Computed values

r2SCAN on r2SCAN+rVV10 geometries predicts that a surface Mo atom (bonded to O and 10 Mo, and to Cl of the adsorbate; 1.1 Å below the adsorbate-free surface's top heavy atom; one of 4 alike) beside reacted Cl2 (split into 2 × Cl (on Mo)) on Mo(110) surface with a 1/2 ML (2×1) oxygen overlayer in threefold sites (adsorbate coverage of 0.89 per nm²) (remark: other products may be lower) has a ground-state q_Bader(Mo) of 0.48 e, a final-state Bader charge of Mo, including the core-hole charge of 0.04 e and a range of initial-state Mo 3d5/2 core-level shifts among like atoms (max − min) of 0.11 eV.